BaAuGeTe3 (space group P2_1/m), 197Au Mössbauer spectrum; r2SCAN+rVV10; quadrupolar splitting for Au: -1.07 mm/s; Vzz at the Au nucleus: -9.03 ×10²¹ V/m²; electric field gradient asymmetry η at the gold nucleus: 0.88
rutile TiO2, interstitial Ar, under the most favorable growth conditions for the defect; r2SCAN with HSE06 band edges (remark: further charges may be stable); energy of defect formation with the Fermi level at the gap centre: 6.46 eV
melilite-type Ba2ZnGe2O7, mobile holes (h⁺); HSE06 + spin-orbit coupling (remark: The holes are so heavy that they may hop rather than move in bands, which the calculation assumes); thermopower at 600 K for a doping level of 1e+18 cm⁻³: 783 uV/K; thermopower at 600 K for a doping level of 1e+19 cm⁻³: 585 uV/K; thermopower at 600 K for a doping level of 1e+20 cm⁻³: 388 uV/K; thermopower at 600 K for a doping level of 1e+21 cm⁻³: 198 uV/K
alpha-BaZn2As2 (space group Pnma), O on As's site, site 4c at 0.35 0.25 0.04; HSE06; (+1/-1) defect level above the top of the valence band: 0.59 eV; (+1/-1) defect level below the bottom of the conduction band: 0.19 eV
GeSbP (space group Pm); r2SCAN+rVV10; one-dimensional r.m.s. amplitude of vibration of germanium atoms at 0 K: 0.043 Å; one-dimensional r.m.s. amplitude of vibration of antimony atoms at 0 K: 0.044 Å; one-dimensional r.m.s. amplitude of vibration of phosphorus atoms at 0 K: 0.051 Å
K2MnBr4Cl2 (space group C2/m); r2SCAN + spin-orbit coupling; Mn orbital moment for magnetization along [1 0 0.79]: 0.048 Bohr magnetons; Br orbital moment for magnetization along [1 0 0.79]: 0.016 Bohr magnetons; Mn orbital moment for magnetization along [0.09 1 0.79]: 0.018 Bohr magnetons; Br orbital moment for magnetization along [0.09 1 0.79]: 0.009 Bohr magnetons
double perovskite Ba2CaTeO6, Ba-on-Ca antisite defect, under the most favorable growth conditions for the defect; r2SCAN with HSE06 band edges (remark: further charges may be stable); defect formation energy of the +1 charge state for EF at the valence band edge: 0.50 eV; defect formation energy of the 0 charge state for EF at the valence band edge: 1.20 eV
Mn2RhO6 (space group P-31m); r2SCAN; Curie temperature (Tc): 77 K; TMF: 147 K; ΘCW: -15 K; magnon bandwidth W: 139 meV; spin stiffness D: 28 meV Å²; micromagnetic exchange constant: 0.58 pJ/m
C17H19IrOS (space group P-1); r2SCAN+rVV10; Vzz at the Ir nucleus: -24.2 ×10²¹ V/m²; electric field gradient asymmetry η at the iridium nucleus: 0.91; Ir quadrupolar coupling constant CQ (absolute value): 478 MHz; highest zero-field quadrupole resonance frequency of the Ir nuclei: 270 MHz; electric field gradient asymmetry η at the oxygen nucleus: 0.16
SrO3 (space group Aea2), at 300 kelvin; r2SCAN; lattice thermal conductivity (κl) along [100]: 3.1 W/m-K; lattice thermal conductivity along [010]: 3.2 W/m-K; lattice thermal conductivity along [001]: 2.5 W/m-K
amorphous Ta2O5, Ag on Ta's site, mean over sites; r2SCAN (remark: the same calculation in HSE06 failed its lab check; a learned potential made the glass); (-1/-2) defect level above the top of the valence band: 1.05 eV; (-2/-3) defect level above the top of the valence band: 1.46 eV; (-3/-4) defect level above the top of the valence band: 1.87 eV; (-1/-3) defect level above the top of the valence band: 1.25 eV; (-2/-4) defect level above the top of the valence band: 1.67 eV; (-1/-4) defect level above the top of the valence band: 1.46 eV
Ba2Sr3Ga2 (space group C2/m); r2SCAN; Vzz at the Ba nucleus: -8.31 ×10²¹ V/m²; electric field gradient asymmetry η at the barium nucleus: 0.17; Ba quadrupolar coupling constant CQ (absolute value): 47.4 MHz; highest zero-field quadrupole resonance frequency of the Ba nuclei: 23.8 MHz; Vzz at the Ga nucleus: 6.43 ×10²¹ V/m²; electric field gradient asymmetry η at the gallium nucleus: 0.36
Ni2Pd5Pt2 (space group C2/m); r2SCAN + spin-orbit coupling; MAE/V: 1.42 MJ/m³; magnetic anisotropy energy (MAE): 0.57 meV per magnetic atom; μ₀H_K: 9.0 T; hardness parameter κ: 3.38; BH_max limit: 31 kJ/m³
Ag (111)/γ-LiAlO2-type LiAlO2 (100) interface; r2SCAN+rVV10 with HSE06 band edges; electron injection barrier: 3.16 eV
Rb2TcS3 (space group C2/m); HSE06; calculated band gap: 1.0 eV
Bi3Mn4O12(NO3) (space group P312); r2SCAN+U+rVV10; one-dimensional r.m.s. amplitude of vibration of bismuth atoms at 298 K: 0.075 Å; one-dimensional r.m.s. amplitude of vibration of manganese atoms at 298 K: 0.065 Å; one-dimensional r.m.s. amplitude of vibration of nitrogen atoms at 298 K: 0.115 Å; one-dimensional r.m.s. amplitude of vibration of oxygen atoms at 298 K: 0.111 Å